Simulation summary

formula & symmetry & functional & remark & result \\
\hline
Ba2UAu2S5 & C2/m & PET-OMat-S+D3(BJ) (machine-learned potential) & - & polycrystalline shear modulus in the Voigt-Reuss-Hill approximation 20.27 GPa; Young's modulus (Voigt–Reuss–Hill average) 54.13 GPa; Poisson's ratio (Voigt–Reuss–Hill average) 0.335; polycrystalline longitudinal sound velocity 3.362 km s⁻¹; S-wave velocity of the polycrystalline material 1.674 km s⁻¹; Debye characteristic temperature from elastic data 192.6 K \\
Ta$_2$VO$_6$ & #136 & DFT (r2SCAN) & not the ground state & polycrystalline shear modulus in the Voigt-Reuss-Hill approximation 94.85 GPa; Young's modulus (Voigt–Reuss–Hill average) 247.5 GPa; C11 274.3 GPa; C12 194.3 GPa; C13 144.7 GPa; C33 392.4 GPa \\
Rb$_2$LaInTe$_4$ & #10 & DFT (PBEsol) & - & polycrystalline shear modulus in the Voigt-Reuss-Hill approximation 12.40 GPa; Young's modulus (Voigt–Reuss–Hill average) 32.28 GPa; Poisson's ratio (Voigt–Reuss–Hill average) 0.302; polycrystalline longitudinal sound velocity 2.907 km s⁻¹; S-wave velocity of the polycrystalline material 1.550 km s⁻¹; Debye characteristic temperature from elastic data 153.9 K \\
Pb$_2$CuO$_2$ClBr & #107 & MACE-MPA-0 (machine-learned potential) & - & polycrystalline shear modulus in the Voigt-Reuss-Hill approximation 14.84 GPa; Young's modulus (Voigt–Reuss–Hill average) 37.46 GPa; C11 97.53 GPa; C12 48.21 GPa; C13 11.68 GPa; C33 13.52 GPa \\
YHf$_4$Mn$_5$ & #123 & PET-OMat-S (machine-learned potential) & - & polycrystalline shear modulus in the Voigt-Reuss-Hill approximation 47.57 GPa; Young's modulus (Voigt–Reuss–Hill average) 121.7 GPa; C11 174.1 GPa; C12 60.66 GPa; C13 55.84 GPa; C33 140.3 GPa \\
Co$_6$Pd$_2$Sn$_3$Sb & #25 & MACE-MPA-0 (machine-learned potential) & - & polycrystalline shear modulus in the Voigt-Reuss-Hill approximation 40.33 GPa; Young's modulus (Voigt–Reuss–Hill average) 107.8 GPa; Poisson's ratio (Voigt–Reuss–Hill average) 0.337; polycrystalline longitudinal sound velocity 4.308 km s⁻¹; S-wave velocity of the polycrystalline material 2.137 km s⁻¹; Debye characteristic temperature from elastic data 281.2 K \\
Cs2ThI6 & Fm-3m & PET-OMat-S (machine-learned potential) & - & polycrystalline shear modulus in the Voigt-Reuss-Hill approximation 3.26 GPa; Young's modulus (Voigt–Reuss–Hill average) 8.48 GPa; C11 10.20 GPa; C12 5.41 GPa; C44 4.02 GPa; Poisson's ratio (Voigt–Reuss–Hill average) 0.298 \\
LiSbF6 & Fm-3m & DFT (PBEsol) & - & polycrystalline shear modulus in the Voigt-Reuss-Hill approximation 16.33 GPa; Young's modulus (Voigt–Reuss–Hill average) 41.97 GPa; C11 60.81 GPa; C12 18.37 GPa; C44 13.70 GPa \\
Au6ZnGa & P-6m2 & PET-OMAD-S (machine-learned potential) & - & polycrystalline shear modulus in the Voigt-Reuss-Hill approximation 14.40 GPa; Young's modulus (Voigt–Reuss–Hill average) 41.82 GPa; C11 170.7 GPa; C12 136.3 GPa; C13 132.0 GPa; C33 168.5 GPa \\
Ru2Hf2C3 & C2/m & PET-OMat-S (machine-learned potential) & - & polycrystalline shear modulus in the Voigt-Reuss-Hill approximation 116.5 GPa; Young's modulus (Voigt–Reuss–Hill average) 292.4 GPa; Poisson's ratio (Voigt–Reuss–Hill average) 0.255; polycrystalline longitudinal sound velocity 5.612 km s⁻¹; S-wave velocity of the polycrystalline material 3.219 km s⁻¹; Debye characteristic temperature from elastic data 458.0 K \\
MgInCl$_5$ & #71 & SevenNet-l3i5 (machine-learned potential) & - & polycrystalline shear modulus in the Voigt-Reuss-Hill approximation 12.38 GPa; Young's modulus (Voigt–Reuss–Hill average) 32.16 GPa; Poisson's ratio (Voigt–Reuss–Hill average) 0.299; polycrystalline longitudinal sound velocity 4.038 km s⁻¹; S-wave velocity of the polycrystalline material 2.162 km s⁻¹; Debye characteristic temperature from elastic data 235.8 K \\
Si5Ge2Sn3 & Imm2 & PET-MAD-S 1.6 (machine-learned potential) & - & polycrystalline shear modulus in the Voigt-Reuss-Hill approximation 37.18 GPa; Young's modulus (Voigt–Reuss–Hill average) 93.89 GPa; Poisson's ratio (Voigt–Reuss–Hill average) 0.263; Vickers hardness (empirical model) 5.614 GPa; polycrystalline longitudinal sound velocity 5.186 km s⁻¹; S-wave velocity of the polycrystalline material 2.942 km s⁻¹ \\